DFT-PBEsol gives Fe2SSe (P21/m) (-1% axial strain in the [100] direction) (remark: doubtful) an average DOS within approximately ±0.2 eV of the Fermi level of 0.421 states/eV per atom. DFT (LDA) predicts that Cu2Ag2PI (P4mm) has an average DOS within approximately ±0.2 eV of the Fermi level of 0.128 states/eV per atom. DFT-PBE predicts that CuZrSi2 (P4/nmm) (biaxial ε∥ = -2%, (001) plane) has an average DOS within approximately ±0.2 eV of the Fermi level of 0.360 states/eV per atom. DFT-r2SCAN gives Mn3CrGe4 (R3) (-3.6% axial strain in the [0001] direction) an average DOS within approximately ±0.2 eV of the Fermi level of 0.453 states/eV per atom, a spin polarisation in the vicinity of the Fermi level of -23.15 % and a highest spin magnetic moment among all atomic sites of 2.790 μ_B.